Simulation summary

Zr3Se2 in I4/mmm | r²SCAN+rVV10 | density 6.62 g/cc | signed distance to the hull of all other phases (positive above) 65 meV atom⁻¹ | cohesive energy E_c 5.90 eV/atom | density of states at the Fermi level 0.33 per eV per atom
Cu5Ni11Ba4Cs4SiAs15 in P1 | r2SCAN | density 6.03 g/cc | signed distance to the hull of all other phases (positive above) 72 meV atom⁻¹ | cohesive energy E_c 3.75 eV/atom | density of states at the Fermi level 0.49 per eV per atom
Ta2Ni4O9 in P-3c1 | r²SCAN+U | density 7.73 g/cc | signed distance to the hull of all other phases (positive above) 17 meV atom⁻¹
Zr3Ba4TeO12 in Im-3m | r2SCAN | density 6.25 g/cc | signed distance to the hull of all other phases (positive above) 77 meV atom⁻¹ | cohesive energy E_c 6.22 eV/atom
NbSc2Si2 in P4/mbm | r2SCAN | density 4.38 g/cc | signed distance to the hull of all other phases (positive above) 105 meV atom⁻¹ | cohesive energy E_c 5.48 eV/atom | density of states at the Fermi level 0.35 per eV per atom
Cs2SH2Se in P4/m | r²SCAN+rVV10 | density 3.97 g/cc | signed distance to the hull of all other phases (positive above) 1 meV atom⁻¹ | cohesive energy E_c 2.93 eV/atom
Ni2LiSbTe2 in P63/mmc | r2SCAN | density 6.92 g/cc | signed distance to the hull of all other phases (positive above) 75 meV atom⁻¹ | cohesive energy E_c 3.41 eV/atom | density of states at the Fermi level 0.37 per eV per atom
scandium(III) telluride (Sc2Te3) in R-3 | r2SCAN | density 5.13 g/cc | signed distance to the hull of all other phases (positive above) -53 meV atom⁻¹ | cohesive energy E_c 4.42 eV/atom [measured: Sc2Te3 (hexagonal): density 5.29 g/cm³ (298 K); Sc2Te3 (phase not stated): cohesive energy 4.38 eV per atom (heats of formation)]